1. CoPt$_{2}$Si$_{6}$ (P$\bar{3}$m1): PBE (remark: doubtful: it includes the strain energy of another functional's geometry) ΔH$_{f}$ -0.4 eV/atom